Computed values

B4NP2As (R3m) | GFN1-xTB (tight binding) | elastic tensor component C44 123.4 GPa | polycrystalline Poisson's ratio ν (Hill average) 0.240 | Vickers hardness predicted by an empirical model 17.93 GPa | longitudinal sound speed in the polycrystalline material 9.647 km s⁻¹ | vt (polycrystal) 5.642 km s⁻¹ | Debye temperature from elastic constants 842.6 K
Cs₂KI₃ (cesium potassium iodide) (P3̄m1, no. 164) | PET-MAD-S 1.6 (machine-learned potential) | elastic tensor component C44 9.14 GPa | polycrystalline Poisson's ratio ν (Hill average) 0.257 | longitudinal sound speed in the polycrystalline material 2.177 km s⁻¹ | vt (polycrystal) 1.244 km s⁻¹ | Debye temperature from elastic constants 109.3 K
LaAu₂ZnSi (lanthanum gold zinc silicide) (I4̄m2, no. 119) | PET-OMat-S (machine-learned potential) | elastic tensor component C44 32.74 GPa | polycrystalline Poisson's ratio ν (Hill average) 0.394 | longitudinal sound speed in the polycrystalline material 3.540 km s⁻¹ | vt (polycrystal) 1.480 km s⁻¹ | Debye temperature from elastic constants 181.3 K
WTiRu₆ intermetallic (P6̄m2, no. 187) | PET-MAD-S 1.6 (machine-learned potential) | elastic tensor component C44 81.23 GPa | polycrystalline Poisson's ratio ν (Hill average) 0.350 | longitudinal sound speed in the polycrystalline material 5.316 km s⁻¹ | vt (polycrystal) 2.554 km s⁻¹ | Debye temperature from elastic constants 354.6 K
MgCd₂Zn₃S₆ (magnesium cadmium zinc sulfide) (P3m1, no. 156) | MACE-MPA-0 (machine-learned potential) | elastic tensor component C44 16.33 GPa | polycrystalline Poisson's ratio ν (Hill average) 0.338 | longitudinal sound speed in the polycrystalline material 4.720 km s⁻¹ | vt (polycrystal) 2.334 km s⁻¹ | Debye temperature from elastic constants 275.7 K
In₄BSb₅ (R3m, no. 160) | SevenNet-0 (machine-learned potential) | elastic tensor component C44 10.12 GPa | polycrystalline Poisson's ratio ν (Hill average) 0.387 | Vickers hardness predicted by an empirical model 1.337 GPa | longitudinal sound speed in the polycrystalline material 2.955 km s⁻¹ | vt (polycrystal) 1.270 km s⁻¹ | Debye temperature from elastic constants 133.7 K
PtNi₂Al intermetallic (I4̄m2, no. 119) | MACE-MPA-0 (machine-learned potential) | elastic tensor component C44 98.33 GPa | polycrystalline Poisson's ratio ν (Hill average) 0.341 | longitudinal sound speed in the polycrystalline material 5.084 km s⁻¹ | vt (polycrystal) 2.498 km s⁻¹ | Debye temperature from elastic constants 358.7 K
FrNaHgS2 (I-4m2) | PET-MAD-S 1.6+D3(BJ) (machine-learned potential) | elastic tensor component C44 14.06 GPa | polycrystalline Poisson's ratio ν (Hill average) 0.252 | longitudinal sound speed in the polycrystalline material 2.841 km s⁻¹ | vt (polycrystal) 1.635 km s⁻¹ | Debye temperature from elastic constants 176.5 K
SrMgIn₂Al intermetallic (I4̄m2, no. 119) | PET-OMAD-S (machine-learned potential) | elastic tensor component C44 27.91 GPa | polycrystalline Poisson's ratio ν (Hill average) 0.259 | longitudinal sound speed in the polycrystalline material 3.915 km s⁻¹ | vt (polycrystal) 2.232 km s⁻¹ | Debye temperature from elastic constants 250.3 K
LiCaN (lithium calcium nitride) (P4₂/mmc, no. 131) | PET-OMat-S (machine-learned potential) | elastic tensor component C44 29.53 GPa | polycrystalline Poisson's ratio ν (Hill average) 0.260 | longitudinal sound speed in the polycrystalline material 7.226 km s⁻¹ | vt (polycrystal) 4.118 km s⁻¹ | Debye temperature from elastic constants 546.1 K
Ta₂WMoP₄ (tantalum tungsten molybdenum phosphide) (P3m1, no. 156) | PET-OMAD-S (machine-learned potential) | elastic tensor component C44 201.2 GPa | polycrystalline Poisson's ratio ν (Hill average) 0.268 | longitudinal sound speed in the polycrystalline material 5.827 km s⁻¹ | vt (polycrystal) 3.282 km s⁻¹ | Debye temperature from elastic constants 443.1 K
La₄Ti₂MgZnN₂ (I4/mmm, no. 139) | MACE-MPA-0 (machine-learned potential) | elastic tensor component C44 45.97 GPa | polycrystalline Poisson's ratio ν (Hill average) 0.265 | longitudinal sound speed in the polycrystalline material 4.662 km s⁻¹ | vt (polycrystal) 2.638 km s⁻¹ | Debye temperature from elastic constants 308.0 K